[MACE-MPA-0 (machine-learned potential)] monoclinic AgEu2Pd2 [C2/c, No. 15] (remark: without LO-TO splitting): highest zone-center phonon frequency = 165 cm⁻¹
[SevenNet-l3i5 (machine-learned potential)] trigonal Cl6FeKLa [P312, No. 149] (remark: without LO-TO splitting): highest zone-center phonon frequency = 237 cm⁻¹
[DFT-PBEsol] Sr4CaHg [P4/mmm] (remark: without LO-TO splitting): highest zone-center phonon frequency = 128 cm⁻¹
[rVV10] monoclinic GeMnO4 [C2/m, No. 12] (remark: without LO-TO splitting): highest zone-center phonon frequency = 598 cm⁻¹
[MACE-MPA-0 (machine-learned potential)] orthorhombic O4SiTi [Cmmm, No. 65] (remark: without LO-TO splitting): highest zone-center phonon frequency = 833 cm⁻¹
[DFT (LDA)] C15 Al2Pu (remark: not the ground state; without LO-TO splitting): highest zone-center phonon frequency = 437 cm⁻¹
[SevenNet-l3i5 (machine-learned potential)] Sr6ZnIn [Cmmm] (remark: without LO-TO splitting): highest zone-center phonon frequency = 110 cm⁻¹
[SevenNet-l3i5 (machine-learned potential)] tetragonal Ca2O4Zr [I4/mmm, No. 139] (remark: without LO-TO splitting): highest zone-center phonon frequency = 632 cm⁻¹
[PET-OMAD-S (machine-learned potential)] AlYCu2 [Fm-3m] (remark: without LO-TO splitting): highest zone-center phonon frequency = 238 cm⁻¹
[DFT-PBEsol] La2Ni3Pd4 [Fmmm] (remark: without LO-TO splitting): highest zone-center phonon frequency = 241 cm⁻¹
[MACE-MPA-0 (machine-learned potential)] orthorhombic AgCsO2 [Pmmm, No. 47] (remark: without LO-TO splitting): highest zone-center phonon frequency = 430 cm⁻¹
[MACE-MPA-0 (machine-learned potential)] monoclinic CoNb4Pt3Si4 [Pm, No. 6] (remark: without LO-TO splitting): highest zone-center phonon frequency = 374 cm⁻¹
[DFT-PBEsol] trigonal Nb2O6Sr [P-31m, No. 162] (remark: without LO-TO splitting): highest zone-center phonon frequency = 729 cm⁻¹
[hybrid DFT (HSE06)] Pt5S [C2/m] (remark: without LO-TO splitting): highest zone-center phonon frequency = 430 cm⁻¹
[rev-vdW-DF2] trigonal PtSe6SnZr [P312, No. 149] (remark: without LO-TO splitting): highest zone-center phonon frequency = 223 cm⁻¹
[DFT-PBEsol] MgTaNi2 [P4/mmm] (remark: without LO-TO splitting): highest zone-center phonon frequency = 273 cm⁻¹
[DFT (r2SCAN)] cubic Au3Cr [Pm-3m, No. 221] (remark: without LO-TO splitting): highest zone-center phonon frequency = 177 cm⁻¹
[MACE-MPA-0 (machine-learned potential)] Cu4In3Sn3Sb2 [R3m] (remark: without LO-TO splitting): highest zone-center phonon frequency = 126 cm⁻¹
[PET-MAD-S 1.6 (machine-learned potential)] monoclinic CdMg4S8Zn3 [C2, No. 5] (remark: without LO-TO splitting): highest zone-center phonon frequency = 372 cm⁻¹
[EAM (force field)] rhombohedral CoFe7 [R-3m, No. 166] (remark: without LO-TO splitting): highest zone-center phonon frequency = 280 cm⁻¹
[DFT-PBEsol] Ba2SeH2 [I4/mmm] (remark: without LO-TO splitting): highest zone-center phonon frequency = 858 cm⁻¹
[SevenNet-l3i5 (machine-learned potential)] monoclinic BaInO6Ti2 [Cm, No. 8] (remark: without LO-TO splitting): highest zone-center phonon frequency = 822 cm⁻¹
[PET-OMat-S (machine-learned potential)] PbSn2Se3 [P-3m1] (remark: without LO-TO splitting): highest zone-center phonon frequency = 151 cm⁻¹
[HISS] rhombohedral Cu3In2Sn3 [R-3m, No. 166] (remark: doubtful: it relaxed to a cell whose proportions differ from the given one's by over 8%; without LO-TO splitting): highest zone-center phonon frequency = 221 cm⁻¹
[hybrid DFT (HSE06)] SrRh2O6 [P-31m] (remark: doubtful; without LO-TO splitting): highest zone-center phonon frequency = 872 cm⁻¹
[PET-OMat-S (machine-learned potential)] orthorhombic AuCr2N [Pmmn, No. 59] (remark: not the ground state; without LO-TO splitting): highest zone-center phonon frequency = 543 cm⁻¹
[DFT-PBEsol] tetragonal Co2HfIr2Pb2Zr [P-4m2, No. 115] (remark: without LO-TO splitting): highest zone-center phonon frequency = 194 cm⁻¹
[PBEsol+D3] CsLiGeF6 [P312] (remark: without LO-TO splitting): highest zone-center phonon frequency = 589 cm⁻¹
[DFT-PBEsol] trigonal Ag8CuSn3 [P3m1, No. 156] (remark: without LO-TO splitting): highest zone-center phonon frequency = 210 cm⁻¹
[PET-OMat-S (machine-learned potential)] triclinic AsCuGe2HgP3 [P1, No. 1] (remark: without LO-TO splitting): highest zone-center phonon frequency = 347 cm⁻¹
[SevenNet-0 (machine-learned potential)] Ag6In2SnSb [P-6m2] (remark: without LO-TO splitting): highest zone-center phonon frequency = 151 cm⁻¹
[BEEF-vdW] trigonal CdNa2STe [P3m1, No. 156] (remark: without LO-TO splitting): highest zone-center phonon frequency = 245 cm⁻¹